Computed values

- bare β-Si3N4(0001), F atom (bonded to Si of the surface; one of 3 alike) of reacted ClF3 (split into Cl (on N) and 3 × F (on Si)), coverage 0.67 per nm²: PBEsol ΔSCF on r2SCAN+rVV10 geometries (remark: not checked against measurements; the surface is metastable, as it has a lower form; other products may be lower) F 1s chemical shift referenced to gas-phase ClF3, mean of 3 F bonded to Cl -2.02 eV
- monoclinic hafnium oxide (P21/c, no. 14), F–Zr defect pair (F_i–Zr_Hf), charge -1, atom: F with 2 Hf at 2.15 to 2.29 Å, 6 O at 2.26 to 2.58 Å and 1 Zr at 2.43 Å, part of the defect: PBEsol ΔSCF on r2SCAN geometries (remark: such values missed their lab check, which had only other elements) F 1s core-level binding energy shift relative to substitutional F on the O site in charge state +1 -2.05 eV
- Cl/Si(111) (1 ML, one Cl on each top Si), F atom (bonded to Si of the surface; F-surface Si 1.61 Å) of reacted XeF2 (split into Xe (with no bond to the surface) and 2 × F (on Si)), surface concentration Γ = 0.87 nm⁻²: HSE06 ΔSCF on r2SCAN+rVV10 geometries (remark: not checked against measurements; other products may be lower) ΔBE(F 1s) vs. F bonded to Xe in XeF2(g) -0.87 eV
- hydroxylated rutile SnO2(110), with 4.7 terminal OH and 4.7 bridging OH per nm², F atom (in F5W; bonded to W) of the adsorbed product of the step O-H* + WF6 → O-WF5* + HF, coverage 0.78 per nm²: PBEsol ΔSCF on r2SCAN+rVV10 geometries (remark: not checked against measurements; the product may have lower forms; less sure, as electrons probably drifted into a level that the hole pulls down) ΔBE(F 1s) vs. F bonded to W in WF6(g) -3.18 eV
- Ir(111) with a quarter monolayer of O adsorbed at fcc hollows in a (2×2) pattern, F atom (bonded to C, and to Ir of the surface) of intact adsorbed CF3, surface concentration Γ = 0.98 nm⁻²: r2SCAN ΔSCF on r2SCAN+rVV10 geometries (remark: not checked against measurements; a bond of the surface opens) ΔBE(F 1s) vs. F bonded to H in HF(g) (adsorbate-free surface work function Φ added) -3.21 eV, F 1s BE shift, initial-state part (adsorbate-free surface WF added, reference: F bonded to H in gas-phase HF) 1.49 eV, electronic relaxation part of the work-function-corrected fluorine 1s XPS shift vs. F attached to H in HF vapour (Φ of the adsorbate-free surface added) -4.70 eV
- beta-gallium oxide, F–Be defect pair (F_O–Be_Ga), charge 0, on the Ga site with 4 O at 1.84 to 1.87 Å and the O site with 3 Ga at 1.84 to 1.94 Å, atom: F with 2 Ga at 2.02 Å, 1 Be at 2.31 Å and 1 O at 2.59 Å, part of the defect: PBEsol ΔSCF on r2SCAN geometries (remark: such values missed their lab check, which had only other elements) F 1s core-level binding energy shift relative to substitutional F on the O site in charge state +1 -1.27 eV
- amorphous Si2N2O with 1.7 NH2, 3.4 OH and 3.4 NH per nm², F atom (in C2HF3O2; bonded to C; one of 3 alike) of reacted CF3COOH (inserted into a surface Si-N bond), coverage 0.85 per nm²: PBEsol ΔSCF on r2SCAN+rVV10 geometries (remark: not checked against measurements; one small patch, and a learned potential made the glass; the surface is metastable, as it has a lower form; other products may be lower) ΔBE(F 1s) vs. F bonded to C in CF3COOH(g) -1.45 eV
- bare Al(111), F atom (bonded to Al of the surface; one of 2 alike) of reacted NF3 (split into N (on Al) and 3 × F (on Al)), coverage 0.91 per nm²: PBEsol ΔSCF on r2SCAN+rVV10 geometries (remark: not checked against measurements; other products may be lower) ΔBE(F 1s) vs. F bonded to N in NF3(g) (adsorbate-free surface work function Φ added) -6.31 eV